DFT results

[r2SCAN] monoclinic Zn11NiSr (C2/m): mean Bader charge on strontium atoms = 1.29 e, mean Bader charge on nickel atoms = -0.42 e, mean Bader charge on zinc atoms = -0.08 e
[r2SCAN+U] tetragonal Cu2EuCa2O4Cl2 (I4/mmm): mean Bader charge on calcium atoms = 1.61 e, mean Bader charge on europium atoms = 1.86 e, mean Bader charge on copper atoms = 0.91 e, mean Bader charge on oxygen atoms = -1.31 e, mean Bader charge on chlorine atoms = -0.82 e
[r2SCAN] hexagonal K2Cs (P63/mmc): mean Bader charge on cesium atoms = 0.48 e
[r2SCAN] NaMgIrH4 (P21/m): mean Bader charge on sodium atoms = 0.85 e, mean Bader charge on magnesium atoms = 1.65 e, mean Bader charge on iridium atoms = -0.82 e, mean Bader charge on hydrogen atoms = -0.42 e
[r2SCAN] Mg2Pd6B (Fm-3m): mean Bader charge on magnesium atoms = 1.62 e, mean Bader charge on palladium atoms = -0.60 e, mean Bader charge on boron atoms = 0.34 e
[r2SCAN] Ca3Cu4Ga2 (C2/m): mean Bader charge on calcium atoms = 1.37 e, mean Bader charge on copper atoms = -0.77 e, mean Bader charge on gallium atoms = -0.51 e
[r2SCAN] orthorhombic Ni6NbSc (Pmm2): mean Bader charge on scandium atoms = 1.54 e, mean Bader charge on niobium atoms = 1.24 e, mean Bader charge on nickel atoms = -0.46 e
[r2SCAN] tetragonal Ga2CuPtCa (P4/nmm): mean Bader charge on calcium atoms = 1.45 e, mean Bader charge on platinum atoms = -1.51 e, mean Bader charge on copper atoms = -0.42 e, mean Bader charge on gallium atoms = 0.24 e
[r2SCAN] monoclinic PtIr3La6 (P21/m): mean Bader charge on lanthanum atoms = 1.30 e, mean Bader charge on iridium atoms = -2.00 e, mean Bader charge on platinum atoms = -1.81 e
[r2SCAN] monoclinic Sc6TeSe2S3 (C2/m): mean Bader charge on scandium atoms = 1.58 e, mean Bader charge on tellurium atoms = -1.32 e, mean Bader charge on selenium atoms = -1.44 e, mean Bader charge on sulfur atoms = -1.76 e
[r2SCAN+U+rVV10] rhombohedral NiS2O6 (R3): mean Bader charge on nickel atoms = 1.43 e, mean Bader charge on sulfur atoms = 3.29 e, mean Bader charge on oxygen atoms = -1.33 e
[r2SCAN] K9Sm3Si12O32F2 (P-1): mean Bader charge on potassium atoms = 0.88 e, mean Bader charge on samarium atoms = 2.30 e, mean Bader charge on silicon atoms = 3.33 e, mean Bader charge on oxygen atoms = -1.66 e, mean Bader charge on fluorine atoms = -0.88 e
[r2SCAN] Ba4Cr2TaS9 (P321): mean Bader charge on barium atoms = 1.50 e, mean Bader charge on chromium atoms = 1.38 e, mean Bader charge on tantalum atoms = 1.98 e, mean Bader charge on sulfur atoms = -1.19 e
[r2SCAN] tetragonal Au4Ta3 (I4/mmm): mean Bader charge on tantalum atoms = 1.04 e, mean Bader charge on gold atoms = -0.78 e
[r2SCAN] monoclinic Co2Fe8Ge (C2/m): mean Bader charge on iron atoms = 0.09 e, mean Bader charge on cobalt atoms = -0.17 e, mean Bader charge on germanium atoms = -0.41 e
[r2SCAN+U] tetragonal PuGdO4 (I41/amd): mean Bader charge on gadolinium atoms = 2.19 e, mean Bader charge on plutonium atoms = 2.64 e, mean Bader charge on oxygen atoms = -1.21 e
[r2SCAN] orthorhombic Ir5Cr (Cmmm): mean Bader charge on chromium atoms = 1.14 e, mean Bader charge on iridium atoms = -0.23 e
[r2SCAN+rVV10] monoclinic C44H32O2P2 (C2): mean Bader charge on carbon atoms = -0.07 e, mean Bader charge on hydrogen atoms = 0.06 e, mean Bader charge on phosphorus atoms = 1.89 e, mean Bader charge on oxygen atoms = -1.38 e
[r2SCAN+U] trigonal FeAcTeO6 (P-31c): mean Bader charge on iron atoms = 1.94 e, mean Bader charge on actinium atoms = 2.44 e, mean Bader charge on tellurium atoms = 3.43 e, mean Bader charge on oxygen atoms = -1.30 e
[r2SCAN] orthorhombic Sn4Pd2EuNa (Amm2): mean Bader charge on sodium atoms = 0.82 e, mean Bader charge on europium atoms = 1.29 e, mean Bader charge on palladium atoms = -0.93 e, mean Bader charge on tin atoms = -0.06 e
[r2SCAN+rVV10] orthorhombic AgK3Se4 (Immm): mean Bader charge on potassium atoms = 0.81 e, mean Bader charge on silver atoms = 0.27 e, mean Bader charge on selenium atoms = -0.67 e
[r2SCAN] hexagonal PaK2F6 (P-62m): mean Bader charge on potassium atoms = 0.90 e, mean Bader charge on protactinium atoms = 2.95 e, mean Bader charge on fluorine atoms = -0.79 e
[r2SCAN] La3Mg (I4/mmm): mean Bader charge on lanthanum atoms = 0.16 e, mean Bader charge on magnesium atoms = -0.49 e
[r2SCAN] orthorhombic Ga5Rh3La2 (Ibam): mean Bader charge on lanthanum atoms = 1.53 e, mean Bader charge on rhodium atoms = -0.99 e, mean Bader charge on gallium atoms = -0.02 e
[r2SCAN] tetragonal Al4Ga3PtSr2 (P-4m2): mean Bader charge on strontium atoms = 1.35 e, mean Bader charge on platinum atoms = -2.43 e, mean Bader charge on gallium atoms = -1.62 e, mean Bader charge on aluminum atoms = 1.15 e
[r2SCAN] orthorhombic Zn4AuY (Cmcm): mean Bader charge on yttrium atoms = 1.68 e, mean Bader charge on gold atoms = -1.17 e, mean Bader charge on zinc atoms = -0.13 e
[r2SCAN] hexagonal Ni17Th2 (P63/mmc): mean Bader charge on thorium atoms = 1.79 e, mean Bader charge on nickel atoms = -0.21 e
[r2SCAN] ZrRhPdSn (F-43m): mean Bader charge on zirconium atoms = 1.70 e, mean Bader charge on rhodium atoms = -1.11 e, mean Bader charge on palladium atoms = -0.81 e, mean Bader charge on tin atoms = 0.22 e
[r2SCAN] tetragonal La4Ge2Te (I-42d): mean Bader charge on lanthanum atoms = 1.32 e, mean Bader charge on germanium atoms = -1.91 e, mean Bader charge on tellurium atoms = -1.44 e
[r2SCAN+U] trigonal RuMnBaO6 (P312): mean Bader charge on barium atoms = 1.71 e, mean Bader charge on manganese atoms = 2.01 e, mean Bader charge on ruthenium atoms = 2.24 e, mean Bader charge on oxygen atoms = -0.99 e
[r2SCAN+U] monoclinic MnCsHP3O10 (C2): mean Bader charge on cesium atoms = 0.94 e, mean Bader charge on manganese atoms = 1.99 e, mean Bader charge on hydrogen atoms = 0.67 e, mean Bader charge on phosphorus atoms = 3.88 e, mean Bader charge on oxygen atoms = -1.52 e
[r2SCAN] orthorhombic InAu10Sr (Pmmm): mean Bader charge on strontium atoms = 1.52 e, mean Bader charge on gold atoms = -0.23 e, mean Bader charge on indium atoms = 0.73 e